DFT results

| crystal | symmetry | case | functional | result |
|---|---|---|---|---|
| Sc4HfZrO10 | Amm2, orthorhombic | - | GGA-PBEsol | lattice constant a 10.46 Å; unit cell dimension b 3.921 Å; lattice parameter c 10.40 Å; volumetric mass density 4.748 g/cc; average nearest-neighbor distance 2.036 Å; minimum distance from Sc to its nearest neighbors 2.012 Å |
| Mg2Cd3Zn3O8 | P3m1, trigonal | (11-20) in-plane biaxial strain of -1.2% | GGA-PBEsol | lattice constant a 3.337 Å; lattice parameter c 21.78 Å; volumetric mass density 5.537 g/cc; average nearest-neighbor distance 1.997 Å; minimum distance from Cd to its nearest neighbors 2.142 Å; first-shell Cd bond distance (max.) 2.202 Å |